{"formula": "sphalerite ZnSe", "case": "Li_Zn–In_Zn center, charge 0, atom: Se with 2 Zn at 2.45 Å, 1 Li at 2.49 Å and 1 In at 2.55 Å, 2.5 Å from the defect", "xc": "r2SCAN ΔSCF", "remark": "such values missed their lab check, which had only other elements", "core-level Se 3d binding-energy shift (relative to the perfect crystal) [eV]": -0.02, "initial-state part of the Se 3d shift (relative to the perfect crystal) [eV]": -0.04, "final-state (screening) part of the Se 3d shift (relative to the perfect crystal) [eV]": 0.02}
{"formula": "2H-WSe2", "sg": "No. 194", "case": "H_i–Mo_W center, 2H polytype, at the measured lattice, charge +1, atom: Se with 2 W at 2.52 Å and 1 Mo at 2.53 Å, 2.5 Å from the defect", "xc": "HSE06 ΔSCF on r2SCAN geometries", "remark": "such values missed their lab check, which had only other elements", "core-level Se 3d binding-energy shift (relative to the perfect crystal) [eV]": 0.37}
{"formula": "zinc-blende GaAs", "sg": "No. 216", "case": "Sn_Ga–Se_As center, charge 0, atom: Se with 3 Ga at 2.46 Å and 1 Sn at 3.17 Å, part of the defect", "xc": "r2SCAN ΔSCF", "remark": "such values missed their lab check, which had only other elements; one k-point can split like atoms by about 0.3 eV", "core-level Se 3d binding-energy shift (relative to Se on As's site at charge +1) [eV]": -1.19, "initial-state part of the Se 3d shift (relative to Se on As's site at charge +1) [eV]": -1.16, "final-state (screening) part of the Se 3d shift (relative to Se on As's site at charge +1) [eV]": -0.03}